{"compound": "HoTl(211) slab", "space_group": "Pm-3m", "method": "r²SCAN", "surface energy per unit area [J/m^2]": 0.95}
{"compound": "AgCdInSe3", "space_group": "I-42d", "system": "(110) surface", "method": "r2SCAN+rVV10", "surface energy per unit area [J/m^2]": 0.46}
{"compound": "Ta2ZnGa2Al3", "space_group": "P-4m2", "system": "(101) surface", "method": "r²SCAN", "surface energy per unit area [J/m^2]": 1.93}
{"compound": "IrZnIn(210) slab", "space_group": "Pnma", "method": "r²SCAN", "surface energy per unit area [J/m^2]": 1.19}
{"compound": "NaPd6Si4(0001) slab", "space_group": "P-6m2", "method": "r²SCAN", "surface energy per unit area [J/m^2]": 1.22}
{"compound": "HgCd4Se5(01-11) slab", "space_group": "P3m1", "method": "r2SCAN+rVV10", "remark": "perhaps lowered by a distortion", "surface energy per unit area [J/m^2]": 0.47}
{"compound": "Nb2Pd3Se8", "space_group": "Pbam", "system": "(110) surface", "method": "r2SCAN+rVV10", "surface energy per unit area [J/m^2]": 0.33}
{"compound": "V2FeSi(100) slab", "space_group": "Ama2", "method": "r²SCAN", "surface energy per unit area [J/m^2]": 2.53}
{"compound": "Ti5Ru6Al(123) slab", "space_group": "Immm", "method": "r²SCAN", "surface energy per unit area [J/m^2]": 2.80}
{"compound": "AgZn2O(BO3)", "space_group": "P2_1/c", "system": "(100) face", "method": "r²SCAN", "remark": "perhaps lowered by a distortion", "surface energy per unit area [J/m^2]": 0.78}
{"compound": "CaAl2P2", "space_group": "P63/mmc", "system": "(20-21) surface", "method": "r²SCAN", "remark": "may be polar", "surface energy per unit area [J/m^2]": 0.98}
{"compound": "Pd4AlSi(100) slab", "space_group": "Pnma", "method": "r²SCAN", "surface energy per unit area [J/m^2]": 1.59}
{"compound": "Sr5Tl3", "space_group": "I4/mcm", "system": "(001) surface", "method": "r2SCAN+rVV10", "surface energy per unit area [J/m^2]": 0.53}
{"compound": "ScPd4Au4", "space_group": "I4/mmm", "system": "(110) surface", "method": "r²SCAN", "surface energy per unit area [J/m^2]": 1.16}
{"compound": "FeRu16Si15", "space_group": "Fm-3m", "system": "(111) surface", "method": "r²SCAN", "surface energy per unit area [J/m^2]": 2.17}
{"compound": "V3B4(001) slab", "space_group": "Immm", "method": "r²SCAN", "surface energy per unit area [J/m^2]": 3.80}
{"compound": "Ba24Sr11ZnO36", "space_group": "Pm", "system": "(100) surface", "method": "r²SCAN", "surface energy per unit area [J/m^2]": 0.46}
{"compound": "ilmenite-type ZnTiO3", "space_group": "R-3", "system": "(0001) surface", "method": "r2SCAN+U", "surface energy per unit area [J/m^2]": 0.72}
{"compound": "PtTl(11-20) slab", "space_group": "P6_3/mmc", "method": "RPBE", "surface energy per unit area [J/m^2]": 0.50}
{"compound": "Li2B2Se5", "space_group": "C2/c", "system": "(110) surface", "method": "r2SCAN+rVV10", "surface energy per unit area [J/m^2]": 0.51}
{"compound": "AgSbS(100) slab", "space_group": "Pnma", "method": "r2SCAN+rVV10", "surface energy per unit area [J/m^2]": 0.40}
{"compound": "BiSc3(BO3)4(01-12) slab", "space_group": "R32", "method": "r²SCAN", "surface energy per unit area [J/m^2]": 1.10}
{"compound": "CaSbO3(10-11) slab", "space_group": "R3", "method": "r²SCAN", "surface energy per unit area [J/m^2]": 0.65}
{"compound": "Fe2Al", "space_group": "C2/m", "system": "(131) surface", "method": "r²SCAN", "surface energy per unit area [J/m^2]": 2.12}